hybrid DFT (HSE06) gives an O vacancy near the interface of SiO2 on the polar faces of 4H-SiC (model 3) (2.3 Å into the amorphous SiO2 from interface 2, the C face, (000-1), of 4H-SiC against SiO2, at a site bonded to 2 Si) (remark: one site in one model; a metastable level; this method missed its lab check) a transition level above valence band of 4H-SiC (+2/+1) of 0.10 eV, a transition level below conduction band of 4H-SiC (+2/+1) of 3.04 eV, a transition level above valence band of amorphous SiO2 (+2/+1) of 2.67 eV and a transition level below conduction band of amorphous SiO2 (+2/+1) of 4.80 eV. HISS gives a Si vacancy near the interface of Al2O3 on 4H-SiC(0001) (5.9 Å into the 4H-SiC from interface 1, the Si face, (0001), of 4H-SiC against Al2O3, at a site bonded to 4 C) (remark: one site in one model; a metastable level in HSE06; the defect moves or rebonds away from this site; the same calculation in HSE06 missed its lab check) a transition level above valence band of 4H-SiC (+1/-1) of 2.16 eV.